HISS predicts that Ba3MgAg2 [P4/mmm] has a calculated band gap of 0.00 eV.

WC gives HfCoNiIn intermetallic [I$\bar{4}$m2, No. 119] a calculated band gap of 0.00 eV.

SCAN0 predicts that Mo$_{3}$S$_{3}$Se$_{2}$Te [Cm, No. 8] has a calculated band gap of 2.06 eV.

B1WC predicts that Sn$_{4}$S$_{6}$SeTe [R3m, No. 160] has a calculated band gap of 1.06 eV.

HSE06 predicts that SrSe$_{3}$ (strontium selenide) [Pc, No. 7] has a calculated band gap of 1.39 eV.

HSE06 gives Na$_{2}$CdGeTe$_{2}$Se$_{2}$ [C2, No. 5] a calculated band gap of 1.47 eV.

LDA predicts that LaAuGa$_{6}$ intermetallic [P4/mmm, No. 123] (-2% equibiaxial strain in (100)) has a calculated band gap of 0.00 eV.

HSE06 predicts that Sn$_{4}$SSe$_{7}$ [P3m1, No. 156] has a calculated band gap of 0.92 eV.

HSEsol gives TiWS$_{2}$Te$_{2}$ [P$\bar{6}$m2, No. 187] (ε_[11$\bar{2}$0] = -1%, uniaxial) a calculated band gap of 0.00 eV.

HSE12s gives CdTlF$_{6}$ (cadmium thallium fluoride) [R$\bar{3}$, No. 148] a calculated band gap of 0.00 eV.

HSE06 gives BeAl$_{2}$Te$_{3}$Se [P1, No. 1] (ε_[100] = -1.5%, uniaxial) a calculated band gap of 2.43 eV.

r²SCAN gives silicon dioxide [P1, No. 1] a calculated band gap of 6.53 eV. Measurements on SiO2 (phase not stated) find a band gap of 8.8 eV (approximate value).